Simulation summary

Calculations on Ti2LaBaN5 (P4/mmm) (+1.5% uniaxial strain along [001]) with DFT-PBEsol yield a density of states within about 0.2 eV of the Fermi energy of 0.600 states/eV per atom, an elastic strain energy of 1.504 meV/atom and a uniaxial stress (tension positive) of 2.717 GPa.
With DFT-r2SCAN, we obtain for AuAg3C4N4S4 (P1) (remark: doubtful: it includes the strain energy of another functional's geometry) a formation energy of 0.19 eV atom⁻¹.
With WC, we obtain for MoFePb2O6 (I4/m) (remark: doubtful: it includes the strain energy of another functional's geometry) a formation energy of -1.61 eV atom⁻¹.
With r²SCAN+D3(BJ), we obtain for BiLiO2 (P4/nmm) an electron effective mass m* of 0.22 m_e.
With DFT-PBEsol, we obtain for Ni2Co2Fe3Mn (Amm2) (remark: doubtful) a magnetic moment per atom of 1.07 μB per atom.
With DFT-HSE06, we obtain for ordered GeSe0.5Te0.5 (Pmn21) (-1.2% biaxial strain in the (010) plane) a theoretical VBM–CBM gap of 0.60 eV.
Calculations on AlFe3Nb2 (P4/mmm) with PET-OMat-S (machine-learned potential) yield an average volume per atom of 13.6 A^3/atom.
Calculations on Ni6CrTa (Pmm2) with PET-OMat-S (machine-learned potential) yield an isotropic shear modulus μ (Hill approximation) of 90.14 GPa, a VRH-averaged elastic modulus E of 236.2 GPa, a Poisson's ratio (Hill) of 0.310, an isotropic aggregate V_P of 5.595 km s⁻¹, a S-wave velocity of the polycrystalline material of 2.935 km s⁻¹ and a θ_D from elastic constants of 431.7 K.
In the lab, W (phase not stated) shows a band gap of 0 eV (a metal, no gap). With DFT-HSE06, we obtain for W (Cccm) a theoretical VBM–CBM gap of 0.00 eV.
Calculations on AlNi2Cr (P42/mmc) with DFT-r2SCAN yield an average volume per atom of 12.1 A^3/atom.
With DFT-HSE06, we obtain for Os3Nb (Pm-3m) a theoretical VBM–CBM gap of 0.00 eV.
Experimentally, Mn0.50Zn0.50 (alloy, β1, CsCl type, Pm-3m) has an ordered moment of 3.4 μB (for Mn, canted, total Mn moment, neutron diffraction). With DFT-r2SCAN, we obtain for ZnMn (P4/mmm) (spins up-up-down) a density of states within about 0.4 eV of the Fermi energy of 0.679 states/eV per atom, a spin polarisation in the vicinity of the Fermi level of -33.59 % and a maximum local spin moment of 3.836 μB.
Calculations on AlTi3Zr3Hf (P3m1) with PET-OMAD-S (machine-learned potential) yield an elastic modulus C44 of 34.06 GPa, a Poisson's ratio (Hill) of 0.392, an isotropic aggregate V_P of 4.391 km s⁻¹, a S-wave velocity of the polycrystalline material of 1.851 km s⁻¹ and a θ_D from elastic constants of 232.4 K.
With DFT (LDA), we obtain for Cr3FeCo4 (I4/mmm) (remark: doubtful: it includes the strain energy of another functional's geometry) a formation energy of -0.04 eV atom⁻¹.
Calculations on TlSeO2F (P21/m) with mBJ yield a theoretical VBM–CBM gap of 3.44 eV.
With DFT-r2SCAN, we obtain for BiYO4 (I41/amd) a mass per unit volume of 6.425 g/cc, a mean nearest-neighbor separation of 2.047 Å, a length of lattice vector a of 7.312 Å, a c-axis length of 6.996 Å and an average Bi-site bond length (4 nearest neighbors) of 1.998 Å.